DFT results

- YFePd6 (P4/mmm): HSE average DOS within approximately ±0.4 eV of the Fermi level 0.432 states/eV per atom, spin polarisation in the vicinity of the Fermi level -25.79 %, maximum site-projected spin moment 3.910 μ_B
- Sc6SiSe3S2 (C2/m), (010) surface, 5.6 Å film: HSEsol (remark: doubtful: it includes the strain energy of another functional's geometry) surface formation energy 1.09 J/m2
- MgZnAgF5 (Cmc21): DFT-LDA average electron effective mass 0.49 m0
- Co3RhCu4Al8 (Imm2): TM theoretical energy band gap 0.00 eV
- CeSF (P4/nmm): GGA-PBEsol lattice parameter a 3.886 Å, c-axis length 6.899 Å; vs observed: a = 4.01, c = 6.95 Å (PbClF type)
- La4N2Se3 (C2/c), Ge substituting for N, 25% Ge: r²SCAN lattice parameter a 13.25 Å, lattice constant b 11.19 Å, c-axis length 6.624 Å, average distance from the dopant site to its 4 nearest neighbors 2.890 Å, volumetric strain based on volume per atom 6.549 %
- La2Se5Sn(100) surface (Pbam, No. 55), thickness t = 8.1 Å: GGA-PBEsol theoretical direct gap E_g,dir 0.509 eV
- La6OsI10 (P-1), neutral Os interstitial, 34-atom cell: N12-SX (remark: doubtful: a hybrid seldom loses a moment, so this one has probably kept a false state from its start) theoretical max. energy gap near E_F 0.634 eV, theoretical energy of the lowest unoccupied state relative to the highest occupied state 0.634 eV, total magnetic moment per cell 0.000 μ_B, maximum site-projected spin moment 0.083 μ_B
- Mn2Ni9Pt(0001) surface (P-3m1, No. 164), thickness t = 6.1 Å: r²SCAN (remark: doubtful: it includes the strain energy of another functional's geometry) surface formation energy 2.18 J/m2
- CoNiPtSi6 (P3m1, No. 156): MS-PBEl average DOS within approximately ±0.4 eV of the Fermi level 0.179 states/eV per atom
- Cs2HgSnTe4(100) surface (I-42m, No. 121), thickness t = 13.5 Å: HISS theoretical energy band gap 2.03 eV
- MgMo2Si2(100) surface (P4/mbm, No. 127), thickness t = 9.9 Å: GGA-PBEsol work function φ 4.39 eV
- OTiZr3 (Pm-3m, No. 221), V_{O}[0], 35 atoms/cell: r²SCAN average DOS within approximately ±0.4 eV of the Fermi level 0.914 states/eV per atom
- LaBr2 (R3m), sheet, 4 layers: BEEF-vdW theoretical energy band gap 0.00 eV
- Br6K2V, (111)-oriented film, roughly 12 angstroms thick, using the ordered phase's crystallographic axes: GGA-PBEsol average DOS within approximately ±0.2 eV of the Fermi level 0.714 states/eV per atom, spin polarisation in the vicinity of the Fermi level 100 %, maximum site-projected spin moment 1.052 μ_B
- Hf2InTe4 (P2/m, No. 10), Nb_{Hf} (site 1 of 2), 1/8 substitution: GGA-PBEsol energy of substitution 1.23 eV
- GeTi3 (I4/mmm, No. 139), Sn_{Ge}, 1/9 substitution: HSE energy of substitution 0.59 eV
- N6ScY5 (C2/m, No. 12), Si_{N} (site 2 of 2), 1/24 substitution: r²SCAN+D3(BJ)-ATM energy of substitution 6.43 eV
- LaSiZr(100) surface (P4/nmm, No. 129), thickness t = 4.3 Å: HSE theoretical energy band gap 0.00 eV
- Ga4S2SeTe (Pm, No. 6): DFT-LDA (remark: doubtful: it includes the strain energy of another functional's geometry) formation energy -0.54 eV atom⁻¹
- CaIr2Zn4 (I4/mmm), (101) surface, 4.1 Å film: GGA-PBEsol surface formation energy 1.50 J/m2
- CoGeSc2Si(010) surface (C2/m, No. 12), thickness t = 5.9 Å: GGA-PBEsol average DOS within approximately ±0.2 eV of the Fermi level 0.938 states/eV per atom
- arsenopyrite-type AsFeSe: GGA-PBEsol formation energy -0.43 eV atom⁻¹
- AgHfSc(001) surface (Pnma, No. 62), thickness t = 6.0 Å: DFT-LDA (remark: doubtful: it includes the strain energy of another functional's geometry) surface formation energy 2.46 J/m2